Na2ZnPbSeS3 (space group Cm) / DFT-PBEsol / G_Hill: 6.86 GPa / modulus of elasticity (Hill average): 19.24 GPa / polycrystalline Poisson's ratio ν (Hill average): 0.402 / longitudinal sound speed in the polycrystalline material: 3.273 km/s / S-wave velocity of the polycrystalline material: 1.323 km/s
Ni2Cu2Ge (space group P-3m1) / SevenNet-0 (machine-learned potential) / G_Hill: 33.44 GPa / modulus of elasticity (Hill average): 92.75 GPa / second-order elastic constant C11: 204.5 GPa / second-order elastic constant C12: 145.9 GPa / second-order elastic constant C13: 77.58 GPa / second-order elastic constant C33: 222.2 GPa
HfTaSi2CGe3 (space group Cm) / MACE-MPA-0 (machine-learned potential) / G_Hill: 21.27 GPa / modulus of elasticity (Hill average): 58.78 GPa / polycrystalline Poisson's ratio ν (Hill average): 0.382 / longitudinal sound speed in the polycrystalline material: 3.879 km/s / S-wave velocity of the polycrystalline material: 1.695 km/s / ΘD (elastic): 217.0 K
Ga6AlAsSb6 (space group Imm2) / DFT-PBEsol / G_Hill: 32.35 GPa / modulus of elasticity (Hill average): 80.92 GPa / polycrystalline Poisson's ratio ν (Hill average): 0.251 / empirically predicted hardness HV: 4.885 GPa / longitudinal sound speed in the polycrystalline material: 4.260 km/s
K3RbAu2P2 (space group Pm) / DFT-PBEsol / G_Hill: 10.50 GPa / modulus of elasticity (Hill average): 27.50 GPa / highest Γ-point phonon frequency of the simulation cell: 318.2 cm^-1 / polycrystalline Poisson's ratio ν (Hill average): 0.309 / longitudinal sound speed in the polycrystalline material: 2.792 km/s / S-wave velocity of the polycrystalline material: 1.468 km/s
K3CdH5 (space group I4/mcm) / MACE-MPA-0 (machine-learned potential) / G_Hill: 11.40 GPa / modulus of elasticity (Hill average): 29.42 GPa / second-order elastic constant C11: 36.54 GPa / second-order elastic constant C12: 15.35 GPa / second-order elastic constant C13: 18.06 GPa / second-order elastic constant C33: 33.87 GPa
PdCoIn2 (space group Fm-3m) / MACE-MPA-0 (machine-learned potential) / G_Hill: 35.93 GPa / modulus of elasticity (Hill average): 98.56 GPa / second-order elastic constant C11: 153.5 GPa / second-order elastic constant C12: 115.3 GPa / second-order elastic constant C44: 54.76 GPa / polycrystalline Poisson's ratio ν (Hill average): 0.372
In3P2As (space group I-4m2) / MACE-MPA-0 (machine-learned potential) / G_Hill: 26.14 GPa / modulus of elasticity (Hill average): 69.01 GPa / second-order elastic constant C11: 105.0 GPa / second-order elastic constant C12: 33.53 GPa / second-order elastic constant C13: 52.74 GPa / second-order elastic constant C33: 86.81 GPa
AlGa3TeSe2S (space group Pm) / PET-MAD-S 1.6+D3(BJ) (machine-learned potential) / G_Hill: 20.86 GPa / modulus of elasticity (Hill average): 51.36 GPa / highest Γ-point phonon frequency of the simulation cell: 425.6 cm^-1 / ΔH_mix relative to Ga4TeSe2S (Pm) and Al4TeSe2S (Pm): 4.093 meV/atom / polycrystalline Poisson's ratio ν (Hill average): 0.231
CsRbCa2AsSb (space group P4mm) / DFT-PBEsol / G_Hill: 10.44 GPa / modulus of elasticity (Hill average): 26.53 GPa / second-order elastic constant C11: 41.84 GPa / second-order elastic constant C12: 5.63 GPa / second-order elastic constant C13: 12.51 GPa
ZnNi2Cu3 (space group P6/mmm) / PET-OMat-S (machine-learned potential) / G_Hill: 61.92 GPa / modulus of elasticity (Hill average): 161.3 GPa / second-order elastic constant C11: 223.7 GPa / second-order elastic constant C12: 104.3 GPa / second-order elastic constant C13: 75.39 GPa / second-order elastic constant C33: 266.2 GPa
TlHPbF6 (space group P1) / DFT-PBEsol / G_Hill: 7.69 GPa / modulus of elasticity (Hill average): 19.98 GPa / polycrystalline Poisson's ratio ν (Hill average): 0.298 / longitudinal sound speed in the polycrystalline material: 2.143 km/s / S-wave velocity of the polycrystalline material: 1.149 km/s
Tl7InS4 (space group P3m1) / DFT-PBEsol (remark: doubtful: it relaxed to a cell whose proportions differ from the given one's by over 8%) / G_Hill: 8.32 GPa / modulus of elasticity (Hill average): 22.28 GPa / highest Γ-point phonon frequency of the simulation cell: 211.1 cm^-1 / ΔH_mix relative to In2S (P-3m1) and Tl2S (P-3m1): -1.129 meV/atom / polycrystalline Poisson's ratio ν (Hill average): 0.339 / longitudinal sound speed in the polycrystalline material: 2.049 km/s
VAu (space group P4/nmm) / DFT (LDA) (remark: doubtful) / G_Hill: 35.67 GPa / modulus of elasticity (Hill average): 101.2 GPa / second-order elastic constant C11: 228.2 GPa / second-order elastic constant C12: 211.6 GPa / second-order elastic constant C13: 184.9 GPa / second-order elastic constant C33: 240.3 GPa
Ge9Si5 (space group R3m) / PET-OMAD-S (machine-learned potential) / G_Hill: 43.83 GPa / modulus of elasticity (Hill average): 109.4 GPa / second-order elastic constant C11: 138.0 GPa / second-order elastic constant C12: 44.19 GPa / second-order elastic constant C13: 34.81 GPa / second-order elastic constant C33: 146.0 GPa
BaHfAs2O8 (space group P-3) / DFT-PBEsol / G_Hill: 28.04 GPa / modulus of elasticity (Hill average): 65.57 GPa / second-order elastic constant C11: 63.26 GPa / second-order elastic constant C12: -0.23 GPa / second-order elastic constant C13: 28.54 GPa